a two-atom system of uncharged Fe and Co in free space (lowest electronic state identified) was studied in scalar-relativistic r²SCAN, where its HOMO energy at 2 Å equals -4.31 eV. Within scalar-relativistic r²SCAN, a two-atom system of uncharged B and W in free space (lowest electronic state identified) is found to have a HOMO energy at 0.45 Å of -3.86 eV, a HOMO energy at 0.5 Å of -3.41 eV, a HOMO energy at 0.6 Å of -2.87 eV, a HOMO energy at 0.7 Å of -2.63 eV, a HOMO energy at 0.8 Å of -3.84 eV and a HOMO energy at 0.9 Å of -4.06 eV. a two-atom system of uncharged B and Mg in free space (lowest electronic state identified) was studied in scalar-relativistic r²SCAN, where its HOMO energy at 0.7 Å equals -4.88 eV, its HOMO energy at 0.8 Å equals -4.79 eV, its HOMO energy at 0.9 Å equals -4.77 eV, its HOMO energy at 1 Å equals -4.77 eV, its HOMO energy at 1.1 Å equals -4.78 eV and its HOMO energy at 1.2 Å equals -4.83 eV. Within scalar-relativistic r²SCAN, a two-atom system of uncharged C and I in free space (lowest electronic state identified) is found to have a HOMO energy at 0.2 Å of -3.38 eV, a HOMO energy at 0.25 Å of -3.99 eV, a HOMO energy at 0.3 Å of -3.42 eV, a HOMO energy at 0.35 Å of -1.97 eV, a HOMO energy at 0.4 Å of -3.12 eV and a HOMO energy at 0.45 Å of -3.15 eV. Within scalar-relativistic r²SCAN, a two-atom system of uncharged B and Os in free space (lowest electronic state identified) is found to have a HOMO energy at 0.2 Å of -3.12 eV, a HOMO energy at 0.25 Å of -3.14 eV, a HOMO energy at 0.3 Å of -3.18 eV, a HOMO energy at 0.35 Å of -3.28 eV, a HOMO energy at 0.4 Å of -3.42 eV and a HOMO energy at 0.45 Å of -3.52 eV. Within scalar-relativistic r²SCAN, a two-atom system of uncharged Cr and Pd in free space (lowest electronic state identified) is found to have a HOMO energy at 0.25 Å of -1.32 eV, a HOMO energy at 0.3 Å of -4.12 eV, a HOMO energy at 0.35 Å of -3.73 eV, a HOMO energy at 0.4 Å of -3.79 eV, a HOMO energy at 0.45 Å of -4.12 eV and a HOMO energy at 0.5 Å of -3.79 eV. Within scalar-relativistic r²SCAN, a two-atom system of uncharged P and Cs in free space (lowest electronic state identified) is found to have a HOMO energy at 2 Å of -4.05 eV, a HOMO energy at 2.2 Å of -3.88 eV, a HOMO energy at 2.4 Å of -3.54 eV and a HOMO energy at 2.6 Å of -3.24 eV. a two-atom system of uncharged C and Ge in free space (lowest electronic state identified) was studied in scalar-relativistic r²SCAN, where its HOMO energy at 0.4 Å equals -7.17 eV, its HOMO energy at 0.45 Å equals -9.03 eV, its HOMO energy at 0.5 Å equals -8.96 eV, its HOMO energy at 0.6 Å equals -8.69 eV, its HOMO energy at 0.7 Å equals -8.37 eV and its HOMO energy at 0.8 Å equals -8.23 eV. Within scalar-relativistic r²SCAN, an isolated pair of neutral Ne and La atoms (lowest electronic state found) is found to have a HOMO energy at 0.2 Å of -2.59 eV, a HOMO energy at 0.25 Å of -2.28 eV, a HOMO energy at 0.3 Å of -2.23 eV, a HOMO energy at 0.35 Å of -2.24 eV, a HOMO energy at 0.4 Å of -2.33 eV and a HOMO energy at 0.45 Å of -3.05 eV. Within scalar-relativistic r²SCAN, an isolated pair of neutral C and Te atoms (lowest electronic state found) is found to have a HOMO energy at 0.15 Å of -1.49 eV, a HOMO energy at 0.2 Å of -4.43 eV, a HOMO energy at 0.25 Å of -4.90 eV, a HOMO energy at 0.3 Å of -4.51 eV, a HOMO energy at 0.35 Å of -3.36 eV and a HOMO energy at 0.4 Å of -1.62 eV. Within scalar-relativistic r²SCAN, an isolated pair of neutral Y and Xe atoms (lowest electronic state found) is found to have a HOMO energy at 2.4 Å of -2.62 eV, a HOMO energy at 2.6 Å of -2.72 eV, a HOMO energy at 2.8 Å of -2.82 eV, a HOMO energy at 3 Å of -2.89 eV, a HOMO energy at 3.25 Å of -2.98 eV and a HOMO energy at 3.5 Å of -3.04 eV. Within scalar-relativistic r²SCAN, an isolated pair of neutral O and Rh atoms (lowest electronic state found) is found to have a HOMO energy at 0.15 Å of -5.86 eV, a HOMO energy at 0.2 Å of -5.00 eV, a HOMO energy at 0.25 Å of -5.01 eV, a HOMO energy at 0.3 Å of -5.13 eV, a HOMO energy at 0.35 Å of -5.18 eV and a HOMO energy at 0.4 Å of -5.20 eV.